First-principles data

[DFT (PBEsol)] Al2Ga2SbAs3 (space group Pmm2), +1.5% biaxial strain in the (001) plane (remark: without LO-TO splitting): highest-frequency Γ mode without LO–TO splitting = 358 cm-1
[DFT (r2SCAN)] F6 Li1 Rh1 (space group R3̄) (remark: without LO-TO splitting): highest-frequency Γ mode without LO–TO splitting = 638 cm-1